Within optB88-vdW//rev-vdW-DF2, the reaction Ta(NH2)Br* → Ta(NH2)* + Br* on N-terminated ε-TaN(10-11) (remark: the same calculation in rev-vdW-DF2 missed its lab check) is found to have a reaction barrier measured from the adsorbed reactant of 0.61 eV.
polar orthorhombic (Pca21) Hf0.5Zr0.5O2 with Fe on 6.25% of the cation sites and compensating vacancies on 1.56% of the O sites (stress-free, one quasi-random Hf15Zr15Fe2O63 cell) was studied in r²SCAN+rVV10, where its volume per cation equals 33.40 Å3, its average polar anion displacement relative to the fluorite structure equals 0.264 Å and its overall spin moment of the cell obtained from a parallel-spin initial guess equals 10 Bohr magnetons.
Within r²SCAN+rVV10, single Ir atom on freestanding pristine monolayer InSe (where it lands) (remark: this method missed its lab check) is found to have a distance from the sheet's mid-plane of 2.65 Å.
HN(CH3)2 adsorbed on Rh(111) was studied in detailed balance with unit sticking on r²SCAN+rVV10//rev-vdW-DF2 (remark: the same calculation in rev-vdW-DF2 missed its lab check on binding energies; the slab's lower magnetic state isn't used), where its log10 k_des (s⁻¹) at 200 °C equals 0.8, its log10 k_des (s⁻¹) at 300 °C equals 3.6 and its log10 k_des (s⁻¹) at 400 °C equals 5.5.
Within rev-vdW-DF2 on r²SCAN+rVV10 geometries, the reaction Si-O + HF → Si-F + H-O of one molecule with one Si-O bond in SiOCN glass (H atomic fraction 11%, model stoichiometry Si40O40N18C10H14) (at one 1.66 Å bond picked as typical, with the attacked Si bonded to 2 O, 1 N and 1 C, and the leaving O to 2 Si at an angle of 120° to the bond) (remark: barely checked against measurements; the glass is a bond-switching model; probably about 0.2 eV too low, to judge by coupled cluster on molecules; the attacked bond doesn't fully break) is found to have an E(TS) − E(free molecule) − E(empty glass) of 1.22 eV and an E_a (from the molecule's lowest state next to the bond) of 1.65 eV.
Within ωB97M-V//ωB97X-D3(BJ), the gas-phase addition OsO4 + HCHO → OsO2(HCOO)(OH) (remark: not checked against measurements) is found to have a 298 K activation enthalpy for the singlet channel measured from the separated-reactant asymptote of 105.2 kJ mol⁻¹.
a shorted capacitor of tetragonal (P4mm) BaTiO3 (001) between RuO2-ended SrRuO3(001) electrodes (9 cation planes thick, ending in BaO, cubic perovskite SrRuO3 strained to fit the film, abrupt single-domain model, polarity named as it started) was studied in HSE06 band edges on the r²SCAN+rVV10 line-up (remark: this method missed its lab check; the film is so thin that its interfaces distort its middle; the film lost most of its polarization as it relaxed), where its electron SBH at the interface on the tail side of the polarization vector equals 1.11 eV, its Schottky barrier for electrons Φ_Bn (P toward the contact) equals 1.05 eV, its hole barrier Φ_h at the interface with negative bound polarization charge equals 2.17 eV and its hole Schottky barrier height with polarization pointing toward the interface equals 2.24 eV.
An In atom (bonded to 5 O; 2.78 Å from the defect) at interstitial H (charge -1; as a hydroxyl; nearest metals In at 2.6 Å, In at 2.6 Å, In at 2.8 Å, Zn at 3.1 Å and In at 3.2 Å) in amorphous In-Ga-Zn oxide (In:Ga:Zn = 2:2:1) was studied in r²SCAN (remark: such values missed their lab check, which had only other elements; a learned potential made the glass; metals trap two of the electrons, and in HSE06 such forms are almost never as stable as charge +1; includes a lasting rearrangement of the glass), where its ¹¹⁵In quadrupolar coupling constant C_Q equals 71 MHz and its asymmetry η_Q of the quadrupole coupling tensor equals 0.84.
the gas-phase reaction GaMeCl2 → GaMeCl + Cl was studied in ωB97M-V//PBE0-D3(BJ) (remark: not checked against measurements), where its bond dissociation enthalpy (BDE) at 298 K equals 425.6 kJ mol⁻¹, its reaction Gibbs energy, Δ_rG, at T = 298 K and p = 1 bar equals 386 kJ mol⁻¹, its reaction Gibbs energy, Δ_rG, at T = 500 K and p = 1 bar equals 358 kJ mol⁻¹ and its reaction Gibbs energy, Δ_rG, at T = 700 K and p = 1 bar equals 331 kJ mol⁻¹.
Li2AuGa in F-43m, no. 216 was studied in r²SCAN (VASP) (remark: not checked against measurements), where its S_F, summed over both spins equals 34.0 Å⁻², its average Fermi velocity equals 11.3 ×10⁵ m/s and its electronic density of states at the Fermi energy, N(E_F) equals 0.285 states/(eV atom).
H dopant at the coincident-lattice interphase boundary between Ru(0001) and body-centred cubic Ta(110) (one solute atom per 0.76 nm², matched at 6:5 surface cells, rotated by 19.5°, Ta strained by 0.2% and -1.8%) was studied in RPBE (remark: the same calculation in r2SCAN missed its lab check; an idealized interface, with no sites tried inside the Ta; the conductor would break within itself first), where its Rice-Wang embrittlement energy per solute atom, signed negative for embrittlers and positive for cohesion enhancers, solute ending up on the Ta fracture surface equals -0.72 eV.
the product complex for the gas-phase protonolysis reaction IrCl(CO)3 + CH3OH → Ir(CH3O)(CO)3 + HCl (singlet) was studied in ωB97X-D3(BJ), where its distance between the H and Cl atoms that become bonded in the reaction equals 1.75 Å and its Mayer bond order for the hydrogen–chlorine bond established in the course of the reaction equals 0.37.
(1,3-cyclohexadiene)(p-cymene)ruthenium adsorbed on a full inhibitor layer of bis(dimethylamino)dimethylsilane (bound by SiMe2(NMe2)2 → SiC6H17N2* + ½ H2; 1.9 per nm²) on bare Ru(0001) (1.57 nm² cell) was studied in r²SCAN+rVV10 (remark: not checked against measurements), where its adsorption energy for molecular (undissociated) adsorption, negative if favourable equals -0.78 eV.
Within HSE06//r²SCAN+rVV10, the reaction HCl(g) → Cl(surface) + 1/2 H2(g) on initially bare GaAs(110), after adsorbing 3.0 Cl per nm² (1.35 nm² cell) (remark: r2SCAN+rVV10 missed its lab check on metals; a rebuilt layer, which a real surface needn't reach) is found to have a coverage-averaged reaction energy, 0 → this coverage of -0.62 eV.
a shorted capacitor of polar (Pca21) Hf0.5Zr0.5O2 (001) between Ti-ended TiN(111) electrodes (8 cation planes thick, ordered alloy, rock-salt TiN strained to fit the film, abrupt single-domain model, polarization counted from cubic fluorite, with 1/2 O added for each outermost cation at its top interface, polarized away from the top interface) was studied in PBEsol on r²SCAN+rVV10 geometries (remark: not checked against measurements; the film became distorted at an interface; the reference film became distorted at an interface), where its top-interface CBO shift from the stoichiometric-interface value equals -0.14 eV.
Within LAK on r²SCAN geometries, a Zn atom (bonded to 5 O at 1.96 to 2.27 Å) in amorphous InGaZnO_x (In/Ga/Zn molar ratio 5/1/6) (defect-free, quenched sample 1) (remark: such values missed their lab check; a learned potential made the glass; the sign means little, as η is near 1) is found to have a ⁶⁷Zn quadrupolar coupling constant C_Q of -24.3 MHz.
Al on Zn's site next to a vacancy of Zn in InGaZnO4 in P2/m (with its cations ordered, in its lowest form at each charge) was studied in r²SCAN (remark: not checked against measurements), where its relaxation volume (charge state -1, electron reservoir at the VBM) equals -7.5 Å3, its relaxation volume in charge state -1 with the Fermi level at the conduction band minimum equals -10.7 Å3, its biaxial strain coefficient of the formation energy ((001) plane, tensile strain positive) in charge state -1, Fermi energy at the valence-band maximum equals 3 meV/% and its strain coefficient of the formation energy for uniaxial stress along [100], tension positive, charge state q = -1, E_F = VBM equals 10 meV/%.
Cr_Sr in cubic strontium titanium trioxide (with the pure elements as reservoirs) was studied in r²SCAN with HSE06 band edges (remark: not checked against measurements), where its E_form (E_F at midgap) equals 3.14 eV and its favored charge state for the Fermi level at the gap center equals 1 e.
Within GGA-PBEsol, vacancy-compensated Y-doped Pca2₁ ZrO2, Y on 6.25% of cation sites and vacancies on 1.56% of O sites ((001) film at -3% biaxial strain, one quasi-random Zr30Y2O63 cell) (remark: not checked against measurements) is found to have an average low-frequency dielectric constant at constant strain of 25.0, a clamped out-of-plane dielectric constant of the film (static) of 29.5, a one third of the trace of the optical dielectric tensor of 5.44, an ε_a at fixed strain (static, long axis) of 20.4, an ε_b at fixed strain (static) of 24.9 and a static dielectric constant along the polar c axis at fixed strain of 29.5.
Within LAK on r²SCAN geometries, an In atom (bonded to 5 O; 3.00 Å from the defect) at interstitial H (charge -1; as H on metal; nearest metals Zn at 1.8 Å, In at 1.8 Å, Zn at 3.0 Å, Ga at 3.0 Å and In at 3.0 Å) in amorphous InGaZnO_x (In/Ga/Zn molar ratio 2/1/2) (remark: such values missed their lab check, which had only other elements; a learned potential made the glass; usually not the lowest form at this charge; includes a lasting rearrangement of the glass) is found to have a ¹¹⁵In quadrupolar coupling constant C_Q of 137 MHz.
Within HSE06-D3(BJ)//r²SCAN+rVV10, the etch step (*N)2(*NH)Si(OH) + H2O(g) → (*N)2Si(OH)2···*NH2 (H2O adding across the Si-N back bond (to *NH), with a neighbouring group of the surface as the proton's relay) on β-Si3N4(0001) surface with 6.0 NH2 groups and 6.0 NH groups per nm² (1.50 nm² cell) is found to have a calculated initial thin-slab band gap including surface states of 4.39 eV, an energy of the highest occupied state of the initial slab, referenced to vacuum of -5.08 eV, an E_LUMO (slab, before reaction, vs. vacuum) of -0.69 eV, a calculated band gap of the thin slab at the transition state, including surface states of 4.05 eV and a calculated thin-slab energy gap with the products still on the surface, taking surface states into account of 4.31 eV.
PCl3 adsorbed on amorphous Al2O3 with 7.2 OH per nm² (1.11 nm² cell, gas at 10 Pa) was studied in transition-state theory on r²SCAN+rVV10 (remark: not checked against measurements; includes a surface proton's move; one patch of a glass that a learned potential made; the slab has a lower form), where its log10(equilibrium coverage) of the molecularly adsorbed species at 250 °C, as a fraction of sites and with reactions neglected equals -6.2.
the dissociative attachment process e + WCl(NH2) → Cl + W(NH2)⁻ in the gas phase was studied in r²SCAN-D4//ωB97X-D3(BJ) (remark: not checked against measurements; a ground state's spin is unsure), where its E_th (thermochemical, 0 K) equals 4.32 eV.
Within ωB97M(2)//PBE0-D3(BJ), the gas-phase reaction Ir(MeCp)(C2H4)2 + NH3 → Ir(NH2)(C2H4)2 + MeCpH (remark: not checked against measurements; the saddle lies below the separated products; the barrier from the reactants' complex may be much higher) is found to have a Δ‡H (one step, 298 K, from separated reactants) of 166.5 kJ mol⁻¹.